Calculated properties

At the GGA-PBEsol level, manganese at the ruthenium position in hexagonal Ru3Pt (No. 194) (16.7% Mn doping) shows a D(E) averaged from about 0.4 eV below to about 0.4 eV above E_F of 1.014 states/eV per atom, a spin polarisation of the electronic states near the Fermi level of 19.80 %, a net magnetic moment of the simulation cell (spin only) of 1.826 μ_B and a max. atomic spin moment m_s of 2.473 μ_B.